## ScInN$_{2}$ (space group P3m1, trigonal)
r2SCANh results
theoretical VBM–CBM gap: 2.40 eV

## TiAgZnSn (space group P4mm, tetragonal)
r2SCAN meta-GGA results
calculated density: 7.877 g/cc
mean NN distance: 2.797 Å
cell parameter a: 3.032 Å
c: 7.792 Å
⟨d⟩ from the Sn site to its 12 NNs: 3.070 Å

## Mg2Hf2Zr (space group I4/mmm)
PET-OMAD-S (machine-learned potential) results
remark: without LO-TO splitting
highest optical phonon frequency at Γ: 242 cm⁻¹

## Li$_{2}$YScSe$_{4}$ (space group P2/m, monoclinic)
PET-OMat-S (machine-learned potential) results
K$_{0}$: 43 GPa

## ZnFeP2O7 (space group P1)
r2SCAN meta-GGA results
enthalpy of formation: -2.12 eV atom⁻¹

## Y$_{4}$InAl (space group P$\bar{6}$m2, hexagonal)
HSE06 hybrid DFT results
elastic stiffness constant C$_{33}$: 100.8 GPa
elastic stiffness constant C$_{44}$: 41.04 GPa
Poisson's ratio (Hill): 0.302
isotropic aggregate V$_{P}$: 4.300 km s⁻¹
polycrystalline shear wave velocity: 2.289 km s⁻¹
θ$_{D}$ from elastic constants: 251.8 K

## Al$_{3}$NPAs (space group Imm2, orthorhombic), +1% uniaxial deformation along [010]
r2SCAN0 results
theoretical VBM–CBM gap: 2.17 eV

## MgNiO$_{2}$ (space group Pmmm, orthorhombic)
PBEsol+DMFT results
theoretical VBM–CBM gap: 4.82 eV

## YVN$_{2}$ (space group R$\bar{3}$m, rhombohedral)
PET-OMAD-S (machine-learned potential) results
Hill-averaged shear modulus G$_{H}$: 154.9 GPa
polycrystalline Young's modulus (Hill): 379.6 GPa
elastic stiffness constant C$_{11}$: 417.6 GPa
elastic stiffness constant C$_{12}$: 134.0 GPa
elastic stiffness constant C$_{13}$: 128.8 GPa
elastic stiffness constant C$_{33}$: 456.2 GPa

## Mg$_{2}$Sn$_{4}$Se$_{5}$Te (space group P3m1, trigonal)
DFT-LDA results
atomic volume: 25.0 A^3/atom

## V$_{2}$Ag$_{3}$Au$_{5}$ (space group Amm2, orthorhombic)
BEEF-vdW results
magnetic moment per atom: 0.44 μ_B/atom

## Sc6Co3NiZn2 (space group I4mm)
PBEsol+SOC results
magnetic moment per atom: 0.05 μ_B/atom

## Sr$_{2}$MnSnO$_{6}$ (space group I4/m, tetragonal), +2.4% biaxial strain parallel to (001)
DD-r2SCANH results
magnetic moment per atom: 0.30 μ_B/atom

## AuIn$_{2}$ (space group Fm$\bar{3}$m, cubic), uniaxial strain ∥ [111]: +1.6%, transverse dimensions constant
HISS results
theoretical VBM–CBM gap: 0.00 eV
observed: unstrained AuIn2 (Fm-3m): band gap = 0 eV (a metal, no gap)

## K$_{3}$La$_{3}$S$_{3}$TeSe$_{2}$ (space group Cm, monoclinic)
GGA-PBEsol results
K$_{0}$: 35 GPa

## ZnSiN$_{2}$ (space group R$\bar{3}$m, rhombohedral), -0.5% uniaxial deformation along [11$\bar{2}$0]
rMS-RPBEl results
strain-induced change in total energy: 0.318 meV per atom
uniaxial stress (tension positive): -2.156 GPa

## MgAgAuGeS$_{4}$ (space group I$\bar{4}$, tetragonal)
SG4 results
remark: doubtful: it includes the strain energy of another functional's geometry
enthalpy of formation: -0.40 eV atom⁻¹

## Sc$_{2}$PtCuAl$_{4}$ (space group Amm2, orthorhombic)
r2SCAN meta-GGA results
room-temperature resistivity: 23.5 μΩ cm

## Ti$_{2}$MoC$_{2}$Si (space group P6$_{3}$mc, hexagonal)
r2SCAN meta-GGA results
room-temperature resistivity: 30.7 μΩ cm

## La2Ti4Pd3Rh (space group Amm2)
PET-MAD-S 1.6 (machine-learned potential) results
remark: doubtful: it relaxed to a cell whose proportions differ from the given one's by over 8%
enthalpy of formation: -0.51 eV atom⁻¹

## Pb$_{2}$Ge$_{3}$C (space group Cm, monoclinic), P = 6 GPa
r2SCAN+rVV10+SOC results
atomic volume: 21.8 A^3/atom

## LaZnInGa$_{2}$ (space group Imm2, orthorhombic)
HSE06 hybrid DFT results
enthalpy of formation: -0.52 eV atom⁻¹

## Mg$_{2}$Zn$_{3}$CdO$_{6}$ (space group P1, triclinic)
GGA-PBEsol results
atomic volume: 12.4 A^3/atom

## YMn2GeSi (space group I4mm)
vdW-DF results
atomic volume: 17.0 A^3/atom

## AlCo$_{2}$Ni (space group P4/mmm, tetragonal)
GGA-PBEsol results
cell parameter a: 3.449 Å
c: 3.688 Å
calculated density: 7.705 g/cc
mean NN distance: 2.439 Å
average distance from Co to its 12 nearest neighbors: 2.496 Å

## Ti$_{2}$Al (space group Immm, orthorhombic)
rSCAN results
density of states N(E) averaged over approximately E$_{F}$ ± 0.2 eV: 0.676 states/eV per atom
average band velocity magnitude at E$_{F}$: 2.622 10⁵ m/s

## Ag$_{2}$PbS$_{3}$ (space group Cmc2$_{1}$, orthorhombic)
MS1 results
remark: doubtful: the gap is so narrow that the bands may be crossed or inverted
theoretical VBM–CBM gap: 0.04 eV

## B19 TiAu martensite, +1% biaxial strain parallel to (001)
r2SCAN+SOC results
magnetic moment per atom: 0.58 μ_B/atom

## Ti2Ru3PtAl2 (space group P4/mmm)
PET-OMAD-S (machine-learned potential) results
K$_{0}$: 204 GPa

## Si$_{2}$S$_{3}$O (space group C2, monoclinic)
r2SCAN meta-GGA results
average distance from S to its 2 nearest neighbors: 2.127 Å
average distance from O to its 2 nearest neighbors: 1.641 Å

## VNb$_{2}$ (space group I4/mmm, tetragonal)
DFT-LDA results
density of states N(E) averaged over approximately E$_{F}$ ± 0.2 eV: 1.500 states/eV per atom
average band velocity magnitude at E$_{F}$: 4.096 10⁵ m/s
Hill-averaged shear modulus G$_{H}$: 14.53 GPa
polycrystalline Young's modulus (Hill): 42.53 GPa
elastic stiffness constant C$_{11}$: 267.6 GPa
elastic stiffness constant C$_{12}$: 154.0 GPa

## RbB$_{2}$NbO$_{6}$ (space group R$\bar{3}$, rhombohedral), constrained to the KB$_{2}$NbO$_{6}$ lattice
r2SCAN meta-GGA results
theoretical VBM–CBM gap: 3.02 eV